[DFT (r2SCAN)] Dy1 F4 Tl1 (P4/mmm, No. 123) (remark: 4f levels left out): calculated band gap E_g = 3.77 eV
[DFT (r2SCAN)] spinel LiRh2O4: transport spin polarization for the optimal current direction = 0.0 %, maximum altermagnetic spin splitting = 0.00 eV, average AM spin splitting = 0.000 eV
[DFT-PBE] B1 Br4 K1 (Pmn21, No. 31): volume = 35.4 Å³ per atom
[DFT (r2SCAN)] As2 Ce1 Co1 Ru1 (Cmme, No. 67): bulk modulus B_0 = 110 GPa
[r2SCAN+U] CsWCl6 (C2/c) (remark: the magnetic order is undecided): magnetic moment = 0.12 Bohr magnetons per atom
[DFT (r2SCAN)] Sc3 Ta5 V16 (P-43m, No. 215), spin-restricted: heat of formation = 0.08 eV per atom
[DFT-PBE] cubic perovskite KNiF3: largest atomic magnetic moment = 1.56 μB, magnetic polarization J = 0.00 T [experiment: ordered moment = 1.9 μB (perovskite, for Ni, neutron diffraction)]
[hybrid DFT (HSE06)] O7 S1 Ti2 (P6222, No. 180): calculated minimum direct energy gap = 4.48 eV, density = 2.91 g/cm^3, E_hull (compound itself excluded from the hull) = 103 meV per atom
[r2SCAN+U+rVV10] Al1 Cr1 F5 (Immm, No. 71): heat of formation = -3.34 eV per atom
[DFT (r2SCAN)] Co1 Cs2 S2 (Ibam, No. 72): density = 4.07 g/cm^3, E_hull (compound itself excluded from the hull) = -44 meV per atom, energy of cohesion = 3.45 eV per atom
[DFT (r2SCAN)] TiNi2Cu (I4/mmm): heat of formation = -0.34 eV per atom
[DFT (r2SCAN)] BaCr3O6 (C2/m): heat of formation = -2.55 eV per atom